Calculated properties

[PET-OMat-S (machine-learned potential)] AlCuGaLaPt4 (space group P2/m, monoclinic): formation enthalpy = -0.8 eV atom⁻¹
[LDA] BaCuSn (space group C2/m), (010) surface, 8.7 Å film: density of states within about 0.2 eV of the Fermi energy = 0.523 states/eV per atom
[HSE06] (010) C4Mo2NbTi surface (space group C2/m, monoclinic), 4.6 Å film: WF = 4.1 eV
[PBEsol] (110) CN2Zn surface (space group I-42d, tetragonal), 15.5 Å film: ionization potential (IP) = 6.1 eV